First-principles data

Cu$_{12}$Si$_5$ (space group R32) / PET-OMat-S (machine-learned potential) / elastic constant C44: 13.54 GPa / Poisson's ratio (Hill average): 0.392 / longitudinal speed of sound in a polycrystal: 4.911 km/s / transverse speed of sound in a polycrystal: 2.068 km/s / elastic Debye temperature: 301.2 K
Co7Pb (space group I4/mmm) / EAM (force field) / volume: 13.4 Å³ per atom